According to GGA-PBEsol, Ga2Se5 (I4/m, tetragonal) has a calculated electronic band gap of 1.49 eV.
According to BEEF-vdW, Ta3NbS8 (R-3m, rhombohedral) (lattice parameters set to Ta3NbSe8 values) has a calculated electronic band gap of 0.00 eV.
At the r²SCAN level, AgPS (Pnma, orthorhombic) (biaxially strained by +1.2% in the (001) plane) shows a calculated electronic band gap of 0.31 eV.
According to HSE, Ca4Cu4SbAs3 (I4mm, tetragonal) (remark: doubtful) has a calculated electronic band gap of 0.31 eV.
At the HSE level, LuCuNO (P4/mmm, tetragonal) shows a calculated electronic band gap of 0.00 eV.
According to r²SCAN, Mg3Y6Al2In (Immm, orthorhombic) (+3% [010]/[001] shear strain) has a calculated electronic band gap of 0.00 eV.
According to TM, Y2Si3 (Fdd2, orthorhombic) has a calculated electronic band gap of 0.00 eV.
At the r²SCANh level, Al2PAs (P-4m2) (-2.4% uniaxial strain along [001]) shows a calculated electronic band gap of 2.02 eV.
At the DFT-LDA level, CaGeO2S (P4mm, tetragonal) shows a calculated electronic band gap of 0.00 eV.
At the TM level, TiNiCuSi2 (I-4m2, tetragonal) shows a calculated electronic band gap of 0.00 eV.
At the HSE level, Ga4Se3S2 (C2/m, monoclinic) shows a calculated electronic band gap of 0.00 eV.
As measured, unstrained AgAlSe2 (chalcopyrite, I-42d) has a band gap of 2.55 eV. According to HSE, AgAlSe2 (P-4m2) (+2.4% biaxial strain in the (001) plane) has a calculated electronic band gap of 1.71 eV.
At the HSE level, Pb3HgSe3Te (R3m, rhombohedral) shows a calculated electronic band gap of 0.73 eV.
According to HSE, MgCu2GeTe4 (I-42m, tetragonal) (lattice parameters set to MgCu2SiTe4 values) has a calculated electronic band gap of 0.87 eV.
At the GGA-PBEsol level, In3As2Sb (P6_3mc, hexagonal) shows a calculated electronic band gap of 0.00 eV.
According to HSE, AlSc3O6 (R3) has a calculated electronic band gap of 6.23 eV.
At the HSE level, Hf3CuAl3Si2 (P-62m, hexagonal) shows a calculated electronic band gap of 0.00 eV.
According to PBE0, CaS3 (calcium trisulfide) (Aea2, orthorhombic) has a calculated electronic band gap of 2.59 eV.
At the DFT-LDA level, TaRh2Zn (I4/mmm, tetragonal) shows a calculated electronic band gap of 0.00 eV.
At the HSE06+D3(BJ) level, Al2S2Se (C2/m) shows a calculated electronic band gap of 2.78 eV.
When CuCrO2 (R-3m) at ambient pressure is measured, the band gap is 3.2 eV. According to PBEsol+DMFT, CuCrO2 (cuprous chromite) (Cmcm, orthorhombic) (under an applied pressure of 4.5 GPa) has a calculated electronic band gap of 1.67 eV.
At the GGA-PBEsol level, LuTlTe2 (R-3m, rhombohedral) shows a calculated electronic band gap of 0.23 eV.
According to RS-DDH, CsLuS2O8 (P-3m1) has a calculated electronic band gap of 9.70 eV.
According to HSE, YTeH (P-6m2) has a calculated electronic band gap of 2.27 eV.